Q: What does r2SCAN give for CdHg3Se3S (R3m)?
A: The mixing energy relative to CdHg3Se4 and CdHg3S4 in the P-43m structure is 3.779 meV atom⁻¹.